* Sr2In3GaO8 in R-3m: MACE-MPA-0 (machine-learned potential) volume 15.1 Å³/atom
* Mg<sub>6</sub>Cd<sub>2</sub>S<sub>5</sub>Te<sub>3</sub> in P3m1, no. 156, +1% biaxial strain parallel to (0001): HSE06 volume 27.4 Å³/atom
* Bi<sub>2</sub>GaTi<sub>3</sub>Zr<sub>3</sub> in P-62m, no. 189, +0.8% biaxial strain parallel to (0001): MACE-MPA-0 (machine-learned potential) volume 20.9 Å³/atom
* LaSrPSe in R3m, no. 160: r2SCAN volume 29.6 Å³/atom